Calculated properties

With r2SCAN+rVV10, we obtain for CrPTeS3 in C2/m, monoclinic an average spin moment m_s per Cr site including the moments it induces of 3 μ_B.
Calculations on VTeS in C2/m, monoclinic with r²SCAN yield an average spin moment m_s per V site including the moments it induces of 1.37 μ_B.